Computed values

Calculations on the aqueous conversion of [Ga(C2H8N2)(H2O)4]³⁺ (octahedral, singlet, ligand bound by 2 amine N) to [Ga(C2H9N2)(OH)(H2O)4]³⁺ (octahedral, singlet, ligand bound by 1 amine N, protonated at amine N) (balanced by liquid water; ligand, in any protonation state: ethylenediamine) with LC-ωPBE-D3(BJ)/SMD//B3LYP-D4 with no outer waters (remark: not checked against measurements) yield a ΔG°(25 °C) of 14.1 kJ/mol. Calculations on the reaction SiH2(g) → SiH2* (addition to dangling bonds; the Si atom bridges the two sites) at two neighbouring atoms of a step's edge (bare Si and bare Si) on Si(001)-(2×1) with SB steps lacking rebonded edge atoms and H passivation away from the reaction site (4.73 nm² surface cell) with RPBE//r2SCAN+rVV10 (remark: r2SCAN+rVV10 missed its lab check on barriers; a barrierless path may exist; a spin crossing wasn't calculated) yield a reverse activation energy of 1.32 eV. With r2SCAN+rVV10, we obtain for the reaction Hf(NEtMe)4 → HfC12H32N4(H)* (in which the surface's O-H bond parts, with what it took from the surface in brackets; Hf(NEtMe)4 = tetrakis(ethylmethylamido)hafnium) at a full inhibitor layer of butanethiol (bound by BuSH + OH* → C4H9S* + H2O; 3.3 per nm²), less one molecule per cell, on amorphous HfO2 surface with an OH density of 6.7 nm⁻² (1.19 nm² supercell) (remark: not checked against measurements; one patch of a glass that a learned potential made) a ΔE, separated reactants → adsorbed products of -1.72 eV. Calculations on an isolated 0.64 nm thick (0001) slab of Ru (space group P6_3/mmc, no. 194) (slab of 3 atomic layers, ordered O adlayer (7.9 atoms/nm²) on the top surface, 300 K, transport along [1-100]) with PBEsol on rescaled r2SCAN geometries (remark: not checked against measurements) yield a G_ball/W of 11.1 G₀/nm, a specific ballistic conductance G_b/A of 1.36 ×10¹⁵ S/m², a specific ballistic conductance (G/A) divided by its bulk value of 0.958, a conductivity relative to bulk at the same constant relaxation time of 0.608 and a ballistic conductance normalised by that of the bare film for the same transport direction of 0.838. With r2SCAN+rVV10, we obtain for single Ga atom on freestanding pristine monolayer GaS (remark: this method missed its lab check) a maximum binding energy over all sites, relative to the free atom (positive = bound) of 0.78 eV, a transition-state energy relative to the isolated atom, for passage through the sheet of 0.97 eV, an energy relative to bulk Ga at its deepest site of 2.26 eV and a transition-state energy for passing through the sheet, relative to bulk Ga of 4.01 eV. Calculations on SiH2(NEt2)2 adsorbed on 4H-SiC(0001), with one OH on each top Si atom (molecular adsorption, coverage 0.56 nm⁻²) with r2SCAN+rVV10 (remark: an idealized termination) yield a Bader net charge on the adsorbed molecule or its fragments of 0.02 e and a vacuum level shift ΔE_vac due to adsorption of 0.24 eV. Calculations on the gas-phase dissociative electron attachment e⁻ + BCl2(dmae) → BCl(dmae)⁻ (as loosely held pieces) + Cl (dmae: 2-dimethylaminoethoxo) with PBE0-D3(BJ)//ωB97X-D3(BJ) (remark: not checked against measurements) yield a thermochemical threshold at 0 K of 4.51 eV. With DFT-r2SCAN, we obtain for an O atom (bonded to 2 In and 1 Ga; 2.83 Å from the defect) at an O vacancy holding one H (charge +1; as H on metal; the missing O was bonded to 3 In and 1 Zn; nearest metals In at 1.9 Å, In at 2.5 Å, Zn at 2.6 Å, In at 2.7 Å and In at 3.3 Å) in amorphous multicomponent oxide with In, Ga and Zn cations in a mole ratio of 2:1:1 (remark: not checked against measurements; a learned potential made the glass; includes a lasting rearrangement of the glass; without the cell's charged background, about 0.2 eV higher per unit of positive charge; with the core hole its sign may differ) an O 1s binding energy shift without final-state effects, relative to the O average in the defect-free film of -0.14 eV and an initial-state oxygen 1s core-electron binding energy minus that of the same atom without the defect of 0.05 eV. With PBE0-D3(BJ) on r2SCAN+rVV10 geometries, we obtain for one CO molecule in amorphous SiO2 network averaging 1/6 OH group per Si atom (model stoichiometry Si36O75H6) (at the minimum-energy site of one simulation cell, centre 3.06 Å from the closest atom of the guest-free glass, closest contact C···H = 2.16 Å) (remark: not checked against measurements; the glass is a bond-switching model) a gas insertion energy E_ins (w.r.t. the free gas, negative for binding) of -0.31 eV. Calculations on an N dangling bond (backed by two Si) with O in place of the N (charge 0; 0.6 Å into the amorphous Si3N4 from the interface; nearest its centre are O at 0.0 Å, Si at 1.6 Å and Si at 1.6 Å) in a stack of Si(001) with an overlayer of Si3N4 with PBEsol on HSE06 geometries (remark: atoms' shifts narrowly missed their lab check; one small model of the interface) yield a defect-induced N 1s BE shift without final-state effects (mean of 2 atoms 2.8 Å from the defect center) of 0.07 eV, a defect-induced Si 2p core-level binding-energy shift without final-state effects, for an individual atom 2.8 Å from the defect centre of -0.09 eV, a defect-induced Si 2p core-level binding-energy shift without final-state effects, for an individual atom 3.1 Å from the defect centre of -0.09 eV, a defect-induced Si 2p BE shift without final-state effects (mean of 2 atoms 3.3 Å from the defect center) of 0.01 eV, a defect-induced Si 2p BE shift without final-state effects (mean of 2 atoms 3.4 Å from the defect center) of 0.00 eV and a defect-induced Si 2p core-level binding-energy shift without final-state effects, for an individual atom 3.5 Å from the defect centre of 0.05 eV. With RPBE, we obtain for a complex of a substitutional P impurity at the Si site and a Si vacancy in CaF2-type NiSi2 (at the global minimum of its migration energy profile) (remark: not checked against measurements) a P_min, lowest principal value of the elastic dipole tensor P_ij (P > 0 for expansion) of -8.4 eV, a P_2, elastic dipole tensor eigenvalue with P_1 ≤ P_2 ≤ P_3 (positive for expansion) of -8.0 eV and a maximum eigenvalue of the elastic dipole tensor P_ij (positive = expansive) of -6.4 eV. With r2SCAN+rVV10//rev-vdW-DF2, we obtain for Al–Me-amd bond scission in Al(Me-amd)(CH3)* to Al(CH3)* + Me-amd* on the Al/Ir-terminated IrAl(110) slab (Me-amd: N,N'-dimethylacetamidinate) (remark: this method puts whole depositions too far uphill) a reaction energy E_rxn, non-interacting separate adsorbates of -0.21 eV.